Relaxed structures from a DFT study of C on O's site next to Ca on Zr's site in ZrO2 (P21/c); on the O site with 3 Zr at a mean 2.09 Å

They can include metastable forms, forms that only their symmetry keeps from distorting, and reference structures, such as a clean host or a free molecule. Many lattices were held, and may come from another functional. Learned potentials proposed many of the starting structures, and made any amorphous part.

A supercell with the defect (1 C, 1 Ca, 95 O and 47 Zr atoms, charge -1, net moment 1 μB), relaxed in HSE06:
144
Lattice="-4.2917 -10.4497 -5.2508 4.2917 -10.4497 5.2508 -11.1685 5.2249 5.2802" pbc="T T T"
Zr -3.39 -10.246 -3.706
O -4.942 -9.09 -2.737
O -4.514 -6.575 -2.505
O -4.414 -11.73 -2.427
O -2.539 -14.739 -1.849
O -7.796 -9.527 -1.802
O -2.592 -9.536 -1.827
O -2.672 -4.459 -1.822
Zr -6.065 -10.674 -1.568
Zr -6.101 -5.469 -1.516
Zr -3.824 -13.281 -1.117
Zr -8.989 -8.063 -1.085
Zr -3.821 -8.065 -1.097
O -2.099 -17.362 -0.776
O -7.261 -12.157 -0.792
O -2.091 -12.164 -0.785
O -12.395 -6.958 -0.786
O -2.089 -6.974 -0.785
O -7.287 -6.93 -0.757
O -0.205 -19.539 -0.08
O -5.401 -14.393 -0.095
O -0.205 -14.387 -0.119
O -10.539 -9.185 -0.096
O -5.39 -9.181 -0.12
O -0.222 -9.195 -0.098
O -10.55 -3.958 -0.103
O -5.56 -4.012 -0.113
O -4.939 -11.726 0.146
O -4.924 -6.514 0.122
O -10.086 -6.491 0.155
O -3.211 -3.517 0.656
O -3.057 -13.97 0.784
O -8.206 -8.737 0.809
O -3.06 -8.741 0.803
O -13.326 -3.513 0.817
O -8.234 -3.508 0.814
Zr -1.342 -18.047 1.114
Zr -6.489 -12.83 1.107
Zr -1.368 -12.835 1.094
Zr -11.651 -7.618 1.129
Zr -6.492 -7.624 1.111
Zr -1.353 -7.613 1.112
Ca -1.318 -2.461 1.089
Zr -11.629 -2.405 1.138
Zr -6.491 -2.414 1.105
Zr 0.926 -15.476 1.528
Zr -4.268 -15.443 1.532
Zr -9.396 -10.217 1.546
Zr -4.265 -10.235 1.52
Zr -4.248 -4.981 1.493
Zr 0.917 -5.008 1.53
Zr -4.228 0.21 1.541
Zr 0.844 -10.212 1.57
Zr -9.4 -5.01 1.556
O -2.561 -16.563 1.843
O -2.584 -11.358 1.837
O -2.525 -6.104 1.821
O -2.544 -0.762 1.819
O -7.697 -11.342 1.863
O -7.718 -6.165 1.895
O -12.821 -6.114 1.864
O -7.692 -0.914 1.863
O -5.837 -14.323 2.52
O -0.682 -14.347 2.492
O -10.948 -9.105 2.529
O -5.822 -9.111 2.516
O -0.664 -9.131 2.504
O -10.955 -3.893 2.545
O -5.816 -3.886 2.517
O -5.839 1.347 2.524
O -0.576 -3.984 2.601
O -0.303 -11.789 2.733
O -5.365 -17.016 2.764
O -10.49 -11.786 2.773
O -5.369 -11.788 2.769
O -10.504 -6.571 2.798
O -5.375 -6.58 2.755
O -0.202 -6.61 2.757
O -10.497 -1.366 2.785
O -5.362 -1.345 2.757
O -8.647 -14.785 3.433
O -3.515 -14.774 3.419
O -3.497 -9.553 3.425
O -8.607 -9.503 3.437
O 1.708 -9.525 3.42
O -8.612 -4.311 3.422
O -3.465 -4.309 3.391
O -8.627 0.896 3.438
C 2.238 -12.21 3.529
Zr -6.932 -15.903 3.748
Zr -6.915 -10.657 3.739
Zr -1.804 -10.68 3.748
Zr -6.917 -5.443 3.745
Zr -1.745 -5.428 3.718
Zr -6.926 -0.219 3.742
Zr -12.064 -10.66 3.755
Zr -12.078 -5.451 3.763
Zr -12.071 -0.252 3.765
Zr 0.387 -13.357 4.078
Zr -4.661 -2.832 4.142
Zr -4.696 -13.289 4.166
Zr -9.784 -13.246 4.192
Zr 0.497 -8.061 4.167
Zr -9.829 -8.047 4.206
Zr -4.658 -8.044 4.151
Zr -9.828 -2.858 4.193
Zr -9.859 2.401 4.179
O -8.103 -12.15 4.483
O -3.001 -12.16 4.481
O -2.965 -6.944 4.456
O -8.131 -1.722 4.501
O -8.179 -6.827 4.641
O -1.093 -9.178 5.124
O -6.222 -3.962 5.13
O -11.305 1.167 5.109
O -6.253 -9.154 5.153
O -10.838 4.05 5.307
O -10.924 -11.701 5.402
O -5.789 -11.704 5.397
O -0.654 -11.737 5.359
O -10.937 -6.49 5.433
O -5.775 -6.503 5.364
O -0.642 -6.481 5.38
O -10.926 -1.331 5.428
O -5.791 -1.268 5.39
O -3.902 -3.501 6.039
O -9.023 -8.779 6.067
O -3.912 -8.737 6.054
O 1.223 -8.683 6.062
O -9.004 -3.637 6.063
O -9.059 1.726 6.068
Zr -7.297 -7.684 6.371
Zr -2.189 -7.624 6.355
Zr -7.344 -2.385 6.365
Zr -5.082 -10.241 6.808
Zr -5.073 -5.008 6.759
O -8.53 -11.368 7.098
O -3.379 -6.112 7.08
O -8.548 -0.932 7.121
O -8.773 -6.436 7.49
O -6.644 -3.866 7.741
O -6.659 -9.131 7.767
O -6.187 -6.554 7.926
Zr -7.592 -5.318 9.041
